DFT results

| Crystal | Space group | Functional | Remark | Result |
|---|---|---|---|---|
| Ag4 Ga1 Zn1 | Pmm2 | DFT-r2SCAN | - | density 9.43 g/cc |
| MgFeScO4 | Imma | r2SCAN+U | - | Fe–O nearest-neighbor distance 1.91 angstrom; Mg–O nearest-neighbor distance 2.09 angstrom; Sc–O nearest-neighbor distance 2.09 angstrom |
| F6 In1 Si1 Tl1 | P3m1 | DFT-r2SCAN | - | ab-plane hole mass 2.6 m0; hole eff. mass (c direction) 26 m0 |
| Co2 Ni1 Rh5 | I4/mmm | DFT-r2SCAN | - | spectral width of the indefinite-permittivity range 0.00 eV; mean interband ε″ (800–2500 nm) 71 |
| Ca1 La1 Zn10 | Pmmm | DFT-r2SCAN | - | Ca 3d partial density of states at the Fermi level per eV per Ca atom 0.46; La 5d partial density of states at the Fermi level per eV per La atom 0.97; La 4f partial density of states at the Fermi level per eV per La atom 0.092; Zn 3d partial density of states at the Fermi level per eV per Zn atom 0.007 |
| Mg2Co3CrS8 | R-3m | DFT-r2SCAN | - | Pugh ratio (K/G) 2.37; vl 6.51 km/s; S-wave velocity VS 3.39 km/s; average sound speed v_avg 3.79 km/s; Debye temperature 437 K; κ_min 1.1 W m-1 K-1 |
| Ca2CuAl | Amm2 | DFT-r2SCAN | - | Al NQCC (absolute value) 3.14 MHz; highest-frequency Al NQR line 0.941 MHz |
| Ca3 Cu3 Zn1 | C2/m | DFT-r2SCAN | metallic, and in good metals electrons carry most of the heat | Pugh ratio (K/G) 2.38; vl 4.21 km/s; S-wave velocity VS 2.19 km/s; average sound speed v_avg 2.45 km/s; Debye temperature 260 K; κ_min 0.61 W m-1 K-1 |
| ScRh4B4 | P42/nmc | DFT-r2SCAN | - | formation enthalpy -0.59 eV/atom |
| Au1 Bi1 Br6 | P1̄ | DFT-HSE06 | - | calculated direct band gap 2.19 eV; calculated SOC-corrected band gap 2.02 eV; calculated direct band gap with SOC 2.12 eV |
| ordered Ba₀.₈Sr₀.₂Zn | P4/mmm | DFT-r2SCAN | - | resistivity–mean free path product along the worst axis 24.7 ×10⁻¹⁶ Ω m² |
| Mo5 Si1 V6 | Immm | DFT-r2SCAN | - | CIE L* 81; colour parameter a* 2; b* (CIELAB color) 2; chroma in the CIE L*a*b* colour space 3 |